Calculated properties

[r2SCAN on HSE06 geometries] HfZrO4 (Pc), fluorine-vacancy pair (F(O)–V(O)), polar orthorhombic phase, Hf and Zr in alternate (001) planes, charge 0, spin 1/2, on the O site with 2 Hf and 1 Zr at a mean 2.11 Å and the O site with 2 Hf and 2 Zr at a mean 2.19 Å, about C1 symmetry, nucleus: Zr with 7 O at 2.03 to 2.30 Å, 3.56 Å from the atom with the most spin (remark: not checked against measurements): quadrupole interaction constant eQV_zz/h for zirconium-91 = 23.5 MHz
[HSE06] m-ZrO2, zirconium vacancy (V(Zr)), charge -3, spin 1/2, about C1 symmetry, nucleus: Zr with 7 O at 2.04 to 2.29 Å, 2.06 Å from the atom with the most spin (remark: this charge is never the stable one; the sign means little, as η is near 1): quadrupole interaction constant eQV_zz/h for zirconium-91 = 24.1 MHz, ηQ = 0.95
[DD-PBE0 on HSE06 geometries] zircon-type ZrSiO4, substitutional nitrogen on the oxygen site (N(O)), charge 0, spin 1/2, about Cs symmetry, nucleus: Zr with 7 O at 2.12 to 2.30 Å and 1 N at 2.19 Å, 2.19 Å from the atom with the most spin: quadrupole interaction constant eQV_zz/h for zirconium-91 = -28.0 MHz, Voronoi spin population of the atom = -0.003 electrons